{"formula": "gaseous Ir(OAc)2⁻", "case": "anion of: bis(acetato)iridium", "xc": "ωB97M-V//ωB97X-D3(BJ)", "ground-state spin multiplicity": 1}
{"formula": "gaseous MoO(NH2)⁻", "case": "anion of: amidooxomolybdenum", "xc": "ωB97M-V//ωB97X-D3(BJ)", "ground-state spin multiplicity": 3}
{"formula": "gaseous ReO(OMe)⁺", "case": "cation of: methoxooxorhenium", "xc": "ωB97M-V//ωB97X-D3(BJ)", "ground-state spin multiplicity": 4}
{"formula": "gaseous Hf(NMe2)(OH)⁻", "case": "anion of: (dimethylamido)(hydroxo)hafnium", "xc": "ωB97M-V//ωB97X-D3(BJ)", "ground-state spin multiplicity": 2}
{"formula": "gaseous W(O)H2⁻", "case": "anion of: dihydridooxotungsten", "xc": "ωB97M-V//ωB97X-D3(BJ)", "remark": "a ground state's spin is unsure", "ground-state spin multiplicity": 2}
{"formula": "gaseous Mo(cod)(CO)3⁺", "case": "cation of: tricarbonyl(1,5-cyclooctadiene)molybdenum", "xc": "ωB97M-V//ωB97X-D3(BJ)", "ground-state spin multiplicity": 2}
{"formula": "gaseous [Cu(Me-amd)]2", "case": "Me-amd: N,N'-dimethylacetamidinato", "xc": "ωB97M-V//PBE0-D3(BJ)", "ground-state spin multiplicity": 1}
{"formula": "gaseous SnEt2Cl⁺", "case": "cation of: chlorodiethyltin", "xc": "ωB97M-V//ωB97X-D3(BJ)", "ground-state spin multiplicity": 1}
{"formula": "gaseous CoF(CO)3⁻", "case": "anion of: tricarbonylfluorocobalt", "xc": "ωB97M-V//ωB97X-D3(BJ)", "ground-state spin multiplicity": 2}
{"formula": "gaseous Ru(cymene)(chd)", "case": "chd: 1,3-cyclohexadiene, cymene: p-cymene", "xc": "ωB97M-V//PBE0-D3(BJ)", "ground-state spin multiplicity": 1}
{"formula": "gaseous Mo(NtBu)2Cl⁻", "case": "anion of: bis(tert-butylimido)chloromolybdenum", "xc": "ωB97M-V//ωB97X-D3(BJ)", "ground-state spin multiplicity": 1}
{"formula": "gaseous RhCl2Br⁺", "case": "cation of: bromodichlororhodium", "xc": "ωB97M-V//ωB97X-D3(BJ)", "remark": "a ground state's spin is unsure", "ground-state spin multiplicity": 4}
{"formula": "gaseous Sc(cyclo[C(CH2)CHCHCHCH])(MeCp)2", "xc": "ωB97M-V//ωB97X-D3(BJ)", "ground-state spin multiplicity": 2}
{"formula": "gaseous Mo(C6H6)(CO)⁺", "case": "cation of: (benzene)(carbonyl)molybdenum", "xc": "ωB97M-V//ωB97X-D3(BJ)", "ground-state spin multiplicity": 2}
{"formula": "gaseous Rh(CO)⁺", "case": "cation of: carbonylrhodium", "xc": "ωB97M-V//ωB97X-D3(BJ)", "ground-state spin multiplicity": 3}
{"formula": "gaseous Ru(EtCp)(CO)⁺", "case": "cation of: carbonyl(ethylcyclopentadienyl)ruthenium", "xc": "ωB97M-V//ωB97X-D3(BJ)", "ground-state spin multiplicity": 1}
{"formula": "gaseous RhCp(SMe2)⁻", "case": "anion of: (cyclopentadienyl)(dimethyl sulfide)rhodium", "xc": "ωB97M-V//ωB97X-D3(BJ)", "ground-state spin multiplicity": 2}
{"formula": "gaseous RuBr2(CO)", "case": "name: dibromo(carbonyl)ruthenium", "xc": "ωB97M-V//ωB97X-D3(BJ)", "ground-state spin multiplicity": 3}
{"formula": "gaseous TiOF⁺", "case": "cation of: fluorooxotitanium", "xc": "ωB97M-V//ωB97X-D3(BJ)", "ground-state spin multiplicity": 1}
{"formula": "gaseous WCp(NO)⁻", "case": "anion of: (cyclopentadienyl)(nitrosyl)tungsten", "xc": "ωB97M-V//ωB97X-D3(BJ)", "ground-state spin multiplicity": 4}
{"formula": "gaseous Ru(PMe3)⁻", "case": "anion of: (trimethylphosphine)ruthenium", "xc": "ωB97M-V//ωB97X-D3(BJ)", "remark": "spin-contaminated", "ground-state spin multiplicity": 2}
{"formula": "gaseous HfFCl", "case": "name: chlorofluorohafnium", "xc": "ωB97M-V//ωB97X-D3(BJ)", "ground-state spin multiplicity": 1}
{"formula": "gaseous SnBr3⁺", "case": "cation of: tin tribromide", "xc": "ωB97M-V//ωB97X-D3(BJ)", "ground-state spin multiplicity": 1}
{"formula": "gaseous V(NH2)3⁻", "case": "anion of: triamidovanadium", "xc": "ωB97M-V//ωB97X-D3(BJ)", "ground-state spin multiplicity": 4}
{"formula": "gaseous RuO2Br", "case": "name: bromodioxoruthenium", "xc": "ωB97M-V//ωB97X-D3(BJ)", "ground-state spin multiplicity": 2}
{"formula": "gaseous MnF3⁻", "case": "anion of: manganese trifluoride", "xc": "ωB97M-V//ωB97X-D3(BJ)", "ground-state spin multiplicity": 6}
{"formula": "gaseous MoOCl(OtBu)⁺", "case": "cation of: (tert-butoxo)chlorooxomolybdenum", "xc": "ωB97M-V//ωB97X-D3(BJ)", "ground-state spin multiplicity": 2}
{"formula": "gaseous RhHCl2⁺", "case": "rearranged, cation of: dichlorohydridorhodium", "xc": "ωB97M-V//ωB97X-D3(BJ)", "ground-state spin multiplicity": 4}
{"formula": "gaseous W(O)Me⁻", "case": "anion of: methyloxotungsten", "xc": "ωB97M-V//ωB97X-D3(BJ)", "ground-state spin multiplicity": 3}
{"formula": "gaseous TaMe2", "case": "name: dimethyltantalum", "xc": "ωB97M-V//ωB97X-D3(BJ)", "ground-state spin multiplicity": 2}
{"formula": "gaseous SbS2⁺", "case": "rearranged, cation of: antimony disulfide", "xc": "ωB97M-V//ωB97X-D3(BJ)", "ground-state spin multiplicity": 1}
{"formula": "gaseous TaCl2I⁻", "case": "anion of: dichloroiodotantalum", "xc": "ωB97M-V//ωB97X-D3(BJ)", "ground-state spin multiplicity": 4}